First-principles data

compound; space group; functional; lowest Γ-point optical phonon frequency from a machine-learned potential (negative if imaginary) [cm^-1]; MLIP highest zone-center phonon frequency without the non-analytical correction [cm^-1]; phonon ω_min over cell-doubling q (ML potential, < 0 if imaginary) [cm^-1]; wavenumber of the largest imaginary mode from a machine-learned force field (written as negative, 0 if absent) [cm^-1]; MLIP maximum phonon frequency [cm^-1]; MLIP-predicted mean phonon wavenumber [cm^-1]
YHf₃N₅; Cmcm; PET-MAD, harmonic, on a structure that the potential relaxed and DFT didn't; 54; 744; 36; 0; 744; 343
Zn₃O₂Se; P2₁; PET-MAD, harmonic, on a structure that the potential relaxed and DFT didn't; 23; 600; 11; 0; 611; 261